Simulation summary

According to HISS, near-interfacial V_O defect with one N atom added, a-Al$_{2}$O$_{3}$ on a-InGaZn$_{4}$O$_{7}$ (0.2 Å into the amorphous Al2O3 from interface 1) (remark: one site in one model; the passivant doesn't stay bonded at the defect; the defect moves or rebonds away from this site; includes a wider rearrangement of the stack; an unsure charge correction; the same calculation in HSE06 missed its lab check) has a transition level above valence band of amorphous InGaZn4O7 (+5/+4) of 1.17 eV.
According to HSE06 hybrid DFT, interstitial O near the interface of amorphous HfO2 on amorphous InGaZn4O7 (1.0 Å into the amorphous InGaZn4O7 from interface 2, bonded to 2 O at charge +2, bonded to 2 Hf + 1 Zn at charge -2) (remark: one site in one model; one charge is only metastable; the glass itself may hold the carrier; the defect moves or rebonds away from this site; not converged with the cell's size; its depth differs with its charge; this method missed its lab check) has a transition level above valence band of amorphous InGaZn4O7 (0/-1) of 2.62 eV, a transition level below conduction band of amorphous InGaZn4O7 (0/-1) of -0.14 eV, a transition level above valence band of amorphous HfO2 (0/-1) of 2.64 eV and a transition level below conduction band of amorphous HfO2 (0/-1) of 2.92 eV.